Simulation summary

At the HSE06 level, carbon incorporated on the oxygen sublattice next to nitrogen incorporated on the oxygen sublattice in monoclinic Ga2O3 (charge 0, spin 1/2, on the O site with 3 Ga at a mean 1.87 Å and the O site with 3 Ga at a mean 1.87 Å, about Cs symmetry, nucleus: Ga with 5 O at 1.94 to 2.10 Å and 1 N at 2.06 Å, 2.94 Å from the atom with the most spin) (remark: this charge is never the stable one; the isotropic part lacks core polarization) shows an isotropic ⁶⁹Ga hyperfine coupling a of -21.5 MHz and an axial ⁶⁹Ga hyperfine coupling b (A∥ = a + 2b) of -0.53 MHz.
At the PBEsol on HSE06 geometries level, magnesium incorporated on the gallium sublattice in GaN (charge 0, spin 1/2, about C1 symmetry, nucleus: Ga with 4 N at 1.91 to 1.96 Å, 1.91 Å from the atom with the most spin, mean of 2 alike, the higher in isotropic coupling's size of 2 such) (remark: may not be the lowest state of this charge; the cell is far too small for this state; not a gapped ground state in this method; the isotropic part lacks core polarization) shows an isotropic ⁶⁹Ga hyperfine coupling a of -16.5 MHz and an axial ⁶⁹Ga hyperfine coupling b (A∥ = a + 2b) of 0.94 MHz.
According to HSE06, Si on Ga's site next to a vacancy of Zn in InGaZnO4 (P2/m) (Ga and Zn ordered in rows, charge 0, spin 1/2, about C1 symmetry, nucleus: Ga with 5 O at 1.87 to 2.18 Å, 1.89 Å from the atom with the most spin) (remark: this charge is never the stable one; the isotropic part lacks core polarization) has an isotropic ⁶⁹Ga hyperfine coupling a of -98.1 MHz and an axial ⁶⁹Ga hyperfine coupling b (A∥ = a + 2b) of -0.99 MHz.